Crystal  System  Method  Remark  Minimum adsorbate–substrate bond length d(Cl–Hf) [Å]  Distance from Cl to the farthest surface Hf atom bonded to it [Å]  Height h above the top non-H atom of the adsorbate-free slab [Å]
clean monoclinic HfO2(-111) slab  Cl atom (bonded to 2 Hf of the surface) of reacted SiCl4 (split into Cl3Si (on Hf and O) and Cl (on Hf)), adsorbed at an areal density of 0.76/nm²  r²SCAN+rVV10  other products may be lower  2.60  2.91  0.9